First-principles data

tetragonal TiNi6As [P4/mmm] / DFT (PBEsol) / N(E) within ~0.2 eV of E_F: 0.544 states/eV per atom
tetragonal Sr2OTe [P4/nmm], under 8 GPa pressure / DFT (PBEsol) / directionally averaged hole effective mass (harmonic mean): 0.567 m0 / 50th-percentile optical transition energy: 5.691 eV
orthorhombic TaWMo4CuIr [Pmm2], ε_biax = +3% in the (010) plane, all other strains zero / r2SCAN meta-GGA (remark: doubtful) / strain energy E_s: 50.07 meV per atom
tetragonal CoNiIn6 [P4/mmm] / HSE06 hybrid DFT / computed VBM–CBM gap: 0.00 eV
tetragonal Ru5Au [P4/mmm] / PET-OMat-S (machine-learned potential) / stiffness matrix element C44: 135.4 GPa / Poisson's ratio (Voigt–Reuss–Hill average): 0.289 / v_L (polycrystal): 5.465 km s⁻¹ / aggregate shear-wave velocity V_S: 2.978 km s⁻¹ / Debye temperature from elastic constants: 405.6 K
boron subarsenide (B6As), +1.5% shear deformation between [0001] and [11-20] / DFT-LDA / average electron effective mass: 0.34 m0
orthorhombic TaW5Mo [Fmm2], under biaxial strain of -4.5% in the (001) plane / MACE-MPA-0 (machine-learned potential) / strain energy E_s: 127.7 meV per atom / average of the two in-plane principal stresses (tension taken as positive): -30.35 GPa
tetragonal La2RuGa10 [I4/mmm] / DFT (PBEsol) / enthalpy of formation: -0.49 eV per atom
rhombohedral V4N3 [R-3m] / r2SCAN meta-GGA / N(E) within ~0.2 eV of E_F: 0.692 states/eV per atom
rhombohedral AsCl3 [R-3], under 2 GPa pressure / r2SCAN+D3(BJ) / mean atomic volume: 25.1 Å³/atom
rhombohedral Ca3Nb2O8 [R-3m] / SG4 (remark: doubtful) / directionally averaged hole effective mass (harmonic mean): 1.876 m0
PuBr3, sheet / HSE06 hybrid DFT / largest atomic spin magnetic moment: 4.992 Bohr magnetons
Kr [Fm-3m], at 4 GPa / r2SCAN+D3(BJ) (remark: doubtful) / directionally averaged hole effective mass (harmonic mean): 1.143 m0
trigonal Hf2SnS5Te [P3m1], under biaxial strain of +4.5% in the (0001) plane / r2SCAN+D3(BJ) / strain perpendicular to the (0001) plane: -2.562 %
hexagonal IrCu7 [P-6m2] / r2SCAN meta-GGA / unit-cell parameter a: 4.085 Å / c-axis length: 7.296 Å / calculated density: 10.03 g/cm3 / average nearest-neighbor distance: 2.368 Å
monoclinic La4FeCuCo2Ge8 [Cm], under biaxial strain of -1.5% in the (001) plane / HSE06 hybrid DFT / N(E) within ~0.4 eV of E_F: 0.297 states/eV per atom / strain energy E_s: 4.755 meV per atom / average of the two in-plane principal stresses (tension taken as positive): -2.730 GPa